## gas-phase reaction SiH3N(C(CH3)(NCH(CH3)2))(CH(CH3)2) → SiHN(C(CH3)(NCH(CH3)2))(CH(CH3)2) + H2
r2SCAN+rVV10//PBE0-D3(BJ) results
remark: not checked against measurements
reaction enthalpy at 298 K: 104.5 kJ/mol

## gas-phase reaction Hf(N(CH3)2)3Cp → Hf(N(CH3)2)3 + Cp
r2SCAN-D4//PBE0-D3(BJ) results
remark: not checked against measurements
reaction enthalpy at 298 K: 395.7 kJ/mol